Calculated properties

reaction in water in which H<sub>2</sub>O<sub>2</sub>, acting with the F⁻ anion, oxidizes the Ge–Si bond of Ge(SiH<sub>3</sub>)<sub>3</sub>-SiH<sub>3</sub> (a molecular model of SiGe), 3 further explicit waters, etchant at 1 mol/L, its parts already together, a second alternative to the lowest path found, multistep oxidation
functional: ωB97M-V/SMD//B3LYP-D4
remark: this method missed its lab check; ωB97M-V's barriers for Ge and SiGe are far above those from measured etch rates
activation free energy at 25 °C (largest rise from the reactants or any earlier minimum): 87.4 kJ mol⁻¹

Si–Si bond oxidation by H<sub>2</sub>O<sub>2</sub> in the presence of HF in water (Si(SiH<sub>3</sub>)<sub>3</sub>-SiH<sub>3</sub> cluster model of Si), 3 further explicit waters, etchant at 1 mol/L, its parts already together, an alternative to the lowest path found, one-step oxidation
functional: r2SCAN-D4/SMD//B3LYP-D4
remark: this method missed its lab check
activation free energy at 25 °C (largest rise from the reactants or any earlier minimum): 77.4 kJ mol⁻¹

W-O bond breaking by HF(aq) in WO<sub>3</sub> modeled as a WO<sub>2</sub>(OH)-OWO<sub>2</sub>OH cluster, 3 further explicit waters, etchant at 1 mol/L, a path on which the metal first binds the new group
functional: LC-ωPBE-D3(BJ)/SMD//B3LYP-D4
remark: this method missed its lab check; the metal has fewer neighbors than in many solids, so may react far more easily than its film; the metal may hold too few waters; ωB97M-V's barriers on metals are below measured ones; forms with a further bridge, which can be much lower, were left out
activation free energy at 25 °C (largest rise from the reactants or any earlier minimum): 51.8 kJ mol⁻¹
log10 of the Eyring rate constant per bond (s⁻¹) at 25 °C and 1 M etchant: 3.7

aqueous cleavage of the Si-Ge bond of Si(OH)-Ge at a corner of a ten-atom cage cut from silicon and capped with H, as on a (111) face, with Si elsewhere (a cluster model of SiGe) by OH⁻, 3 further explicit waters, etchant at 1 mol/L, direct path with no adduct
functional: LC-ωPBE-D3(BJ)/SMD//B3LYP-D4
remark: this method missed its lab check; ωB97M-V's barriers for Ge and SiGe are far above those from measured etch rates
activation free energy at 25 °C (largest rise from the reactants or any earlier minimum): 65.2 kJ mol⁻¹
log10 of the Eyring rate constant per bond (s⁻¹) at 25 °C and 1 M etchant: 1.4

reaction of H<sub>3</sub>PO<sub>4</sub> with Ge(OH)<sub>3</sub>–OSiH<sub>3</sub> (model compound for oxidized SiGe) that cleaves the Ge–O linkage in aqueous solution, 1 further explicit water, etchant at 1 mol/L, an alternative to the lowest path found, associative path
functional: PBE0-D3(BJ)/SMD//B3LYP-D4
remark: this method missed its lab check
activation free energy at 25 °C (largest rise from the reactants or any earlier minimum): 42.4 kJ mol⁻¹

cleavage of the Si-C bond in SiF<sub>3</sub>-CF<sub>3</sub> by aqueous HF<sub>2</sub>⁻, a cluster model for as-deposited and plasma-treated low-k dielectrics, 3 further explicit waters, etchant at 1 mol/L, associative path
functional: ωB97M-V/SMD//B3LYP-D4
remark: this method missed its lab check
activation free energy at 25 °C (largest rise from the reactants or any earlier minimum): 106.5 kJ mol⁻¹
log10 of the Eyring rate constant per bond (s⁻¹) at 25 °C and 1 M etchant: -5.9

aqueous Sc-O scission with OH⁻ as the etching species (Sc(OH)F(H<sub>2</sub>O)-OSc(OH)<sub>2</sub>(H<sub>2</sub>O) cluster for Sc<sub>2</sub>O<sub>3</sub>), 3 further explicit waters, etchant at 1 mol/L, hydrolysis
functional: ωB97M-V/C-PCM//B3LYP-D4
remark: this method missed its lab check; the metal has fewer neighbors than in many solids, so may react far more easily than its film; the metal may hold too few waters; ωB97M-V's barriers on metals are below measured ones; forms with a further bridge, which can be much lower, were left out
activation free energy at 25 °C (largest rise from the reactants or any earlier minimum): 33.9 kJ mol⁻¹
log10 of the Eyring rate constant per bond (s⁻¹) at 25 °C and 1 M etchant: 6.8

F⁻ attack on a TaO(OH)<sub>2</sub>-OTaO(OH)<sub>2</sub> cluster representing Ta<sub>2</sub>O<sub>5</sub> with Ta–O bond rupture in aqueous medium, 3 further explicit waters, etchant at 1 mol/L, a path on which the metal first binds the new group
functional: LC-ωPBE-D3(BJ)/SMD//B3LYP-D4
remark: this method missed its lab check; the metal has fewer neighbors than in many solids, so may react far more easily than its film; the metal may hold too few waters; ωB97M-V's barriers on metals are below measured ones; forms with a further bridge, which can be much lower, were left out
activation free energy at 25 °C (largest rise from the reactants or any earlier minimum): 64.3 kJ mol⁻¹
log10 of the Eyring rate constant per bond (s⁻¹) at 25 °C and 1 M etchant: 1.5

In-O bond breaking by HF(aq) in In<sub>2</sub>O<sub>3</sub> modeled as an InCl<sub>2</sub>(H<sub>2</sub>O)-OIn(OH)<sub>2</sub>(H<sub>2</sub>O) cluster, 3 further explicit waters, etchant at 1 mol/L, a path on which the metal first binds the new group
functional: PBE0-D3(BJ)/SMD//B3LYP-D4
remark: this method missed its lab check; the metal has fewer neighbors than in many solids, so may react far more easily than its film; the metal may hold too few waters; ωB97M-V's barriers on metals are below measured ones; forms with a further bridge, which can be much lower, were left out
activation free energy at 25 °C (largest rise from the reactants or any earlier minimum): 28.7 kJ mol⁻¹
log10 of the Eyring rate constant per bond (s⁻¹) at 25 °C and 1 M etchant: 7.8

Zr–N bond cleavage in ZrF<sub>3</sub>-NH<sub>2</sub> (a cluster model of an oxidized zirconium nitride surface) by HF in aqueous solution, 3 further explicit waters, etchant at 1 mol/L, a path on which the metal first binds the new group
functional: PBE0-D3(BJ)/SMD//B3LYP-D4
remark: this method missed its lab check; the metal has fewer neighbors than in many solids, so may react far more easily than its film; the metal may hold too few waters; ωB97M-V's barriers on metals are below measured ones
activation free energy at 25 °C (largest rise from the reactants or any earlier minimum): 45.9 kJ mol⁻¹
log10 of the Eyring rate constant per bond (s⁻¹) at 25 °C and 1 M etchant: 4.7

the aqueous cleavage of the Si-O bond of Si(NH2)2(OH)-OSiH3 (a cluster model of silicon oxynitride) by HF with H3PO4, 3 further explicit waters, etchant at 1 mol/L, its parts already together, associative path
functional: LC-ωPBE-D3(BJ)/SMD//B3LYP-D4
remark: this method missed its lab check; probably overstates the barrier, as another protonated group would leave first
Gibbs free energy barrier at 25 °C (largest rise from the reactants or any preceding minimum, including off-path minima): 70.6 kJ mol⁻¹
log10(k<sub>Eyring</sub>/s⁻¹) per bond at 25 °C with 1 mol/L pre-associated etchant: 0.4

neutral Ga–O bond hydrolysis in GaCl<sub>2</sub>(H<sub>2</sub>O)–OGa(OH)<sub>2</sub>(H<sub>2</sub>O) (Ga<sub>2</sub>O<sub>3</sub> cluster model) in water, 3 further explicit waters, in pure water, hydrolysis
functional: LC-ωPBE-D3(BJ)/SMD//B3LYP-D4
remark: this method missed its lab check; the metal has fewer neighbors than in many solids, so may react far more easily than its film; the metal may hold too few waters; ωB97M-V's barriers on metals are below measured ones; forms with a further bridge, which can be much lower, were left out
activation free energy at 25 °C (largest rise from the reactants or any earlier minimum): 36.2 kJ mol⁻¹
log₁₀(k<sub>TST</sub>/s⁻¹) per bond (pure H₂O, 25 °C): 6.5